Q: What does r2SCAN+rVV10 give for monoclinic La4NSe2S (space group P2/m, #10)?
A: The mean La Bader volume is 22.5 Å^3, the mean N Bader volume is 18.4 Å^3, the mean Se Bader volume is 32.0 Å^3 and the mean S Bader volume is 26.6 Å^3.

Q: What does r²SCAN give for AmVO4 (space group Fddd)?
A: The conduction-band density-of-states effective mass is 21 m_e, the effective density of states at the conduction band edge at 300 K is 2.3e+21 cm⁻³, the ΔE to next CB (same spin) is 0.69 eV, the effective mass (holes) is 25 m_e, the hole DOS mass m_dh is 15 m_e and the effective valence band density of states (300 K) is 1.4e+21 cm⁻³.

Q: What does r2SCAN+rVV10 give for monoclinic InVSe2 (space group Cm, #8)?
A: The conduction-band effective mass is 1.20 m_e.

Q: What does r²SCAN give for tetragonal CaAg2Au4 (space group I4/mmm, #139)?
A: The modulus of rigidity (G) is 24.9 GPa, the Young's modulus E is 69.1 GPa, the Poisson's ratio is 0.39, the calculated density is 12.7 g cm⁻³, the B is 102 GPa and the universal elastic anisotropy index is 0.96.

Task: estimate the r²SCAN result for monoclinic Sr2Mn2P2N (space group C2/m, #12).
Answer: density of states at the Fermi level 0.21 per eV per atom

Task: estimate the r2SCAN+rVV10 result for orthorhombic Cs2ZrSe3 (space group Cmcm, #63).
Answer: Pugh ratio (K/G) 2.41, speed of sound (longitudinal) 2.84 km/s, sound velocity v_T (shear mode) 1.47 km/s, v_m 1.64 km/s, Debye temperature 147 K and minimum phonon thermal conductivity 0.29 W/mK

Task: estimate the r²SCAN result for ScCoRuSn (space group F-43m).
Answer: elastic modulus c11 251 GPa, elastic modulus c12 88.4 GPa and elastic modulus c44 98.6 GPa

Task: estimate the r2SCAN+rVV10 result for monoclinic AgHP2O6 (space group C2/c, #15).
Answer: conduction-band effective mass 0.91 m_e

Q: What does r2SCAN+rVV10 give for triclinic C10H16N6O4S (space group P-1, #2)?
A: The hole effective mass along [010] is 1.2 m_e and the hole eff. mass (2° from bc-plane normal) is 47 m_e.

Q: What does r²SCAN give for La2AuIn8 (space group P4/mmm)?
A: The plasma frequency ω_p is 4.38 eV, the √⟨v_F²⟩ is 6.73 ×10⁵ m/s, the ρ_0 × λ is 18.6 ×10⁻¹⁶ Ω m², the smallest intraband plasma frequency is 3.36 eV, the ω_p,max is 4.81 eV and the product of bulk resistivity and mean free path (ρ_0λ) along the optimal axis is 16.0 ×10⁻¹⁶ Ω m².

Q: What does r²SCAN give for rhombohedral Gd6WO12 (space group R-3, #148)?
A: The valence-band hole effective mass within the ab plane is 4.5 m_e and the hole effective mass along [001] is 11 m_e.

Q: What does r²SCAN give for orthorhombic RbRhF5 (space group Imma, #74)?
A: The calculated density is 3.90 g cm⁻³.

Q: What does r²SCAN give for tetragonal VRh6Al (space group P4/mmm, #123)?
A: The absorption cross section per unit volume of a small sphere in water from 400 to 700 nm is 7.3 μm²/μm³ and the absorption cross section per unit volume of a small sphere in water from 700 to 1350 nm is 2.0 μm²/μm³.

Q: What does r2SCAN+rVV10 give for orthorhombic KPdPu2Se4 (space group Cmcm, #63)?
A: The mean K Bader volume is 20.5 Å^3, the mean Pd Bader volume is 20.7 Å^3, the mean Pu Bader volume is 20.9 Å^3 and the mean Se Bader volume is 32.0 Å^3.

Q: What does r²SCAN give for cubic SrMgAg4 (space group F-43m, #216)?
A: The theoretical band gap E_g is 0.00 eV.

Task: estimate the r²SCAN result for tetragonal SrNi4SbAs2 (space group P4/mmm, #123).
Answer: ρλ along the worst axis 32.3 ×10⁻¹⁶ Ω m²

Task: estimate the r2SCAN+rVV10 result for triclinic C24H20CuN14O6 (space group P-1, #2).
Answer: magnetisation μ_0M 0.019 T

Task: estimate the r²SCAN result for PdPt5Cu4 (space group P4/mmm).
Answer: mean Pd Bader volume 14.0 Å^3, mean Pt Bader volume 16.8 Å^3 and mean Cu Bader volume 10.1 Å^3

Q: What does r2SCAN+rVV10 give for K5AgI4 (space group I4/mmm)?
A: The mean K Bader volume is 23.3 Å^3, the mean Ag Bader volume is 58.3 Å^3 and the mean I Bader volume is 62.7 Å^3.

Q: What does r²SCAN give for orthorhombic Sc2Mg3Co2 (space group Cmmm, #65)?
A: The mean Co spin moment together with the spin it induces in its surroundings is 0.79 μB.

Task: estimate the r2SCAN+U result for triclinic MgNi4CoO8 (space group P-1, #2).
Answer: average QTAIM charge of Mg 1.76 e, average QTAIM charge of Ni 1.38 e, average QTAIM charge of Co 1.64 e and average QTAIM charge of O -1.11 e

Q: What does r²SCAN give for rhombohedral MgSn (space group R-3m, #166)?
A: The plasma frequency ω_p is 7.77 eV, the √⟨v_F²⟩ is 14.5 ×10⁵ m/s, the ρ_0 × λ is 12.3 ×10⁻¹⁶ Ω m², the smallest intraband plasma frequency is 2.75 eV, the ω_p,max is 9.31 eV and the product of bulk resistivity and mean free path (ρ_0λ) along the optimal axis is 8.77 ×10⁻¹⁶ Ω m².

Task: estimate the r2SCAN+rVV10 result for orthorhombic MnSbS2Cl (space group Pnma, #62).
Answer: mean Mn Bader volume 11.4 Å^3, mean Sb Bader volume 21.3 Å^3, mean S Bader volume 24.7 Å^3 and mean Cl Bader volume 26.7 Å^3

Q: What does r²SCAN give for tetragonal Na4UO5 (space group I4/m, #87)?
A: The modulus of rigidity (G) is 39.9 GPa, the Young's modulus E is 97.3 GPa, the Poisson's ratio is 0.22, the calculated density is 5.24 g cm⁻³, the B is 52.3 GPa and the universal elastic anisotropy index is 0.93.